DFT results

crystal, system, functional, remark, intrinsic activation energy (adsorbed state to transition state) [eV], saddle-point energy relative to the reactant asymptote [eV], reverse barrier from the adsorbed products [eV]
α-cristobalite SiO2(101) with 4.9 single silanols per nm², "reaction Ta-O-H* + InMe3 → Ta-O-InMe2* + CH4 (next cycle's ligand exchange; following O-H* + TaCl5 → O-TaCl4* + HCl and then O-TaCl4* + H2O → O-TaCl3(OH)* + HCl and then O-TaCl3(OH)* + H2O → O-TaCl2(OH)2* + HCl and then O-TaCl2(OH)2* + H2O → O-TaCl(OH)3* + HCl and then O-TaCl(OH)3* + H2O → O-Ta(OH)4* + HCl; the grafted Ta is bonded to one O and one OH of the surface), 1.63 nm² cell", HSE06-D3(BJ)//r2SCAN+rVV10, r2SCAN+rVV10 missed its lab check on barriers, 0.33, -0.68, 1.47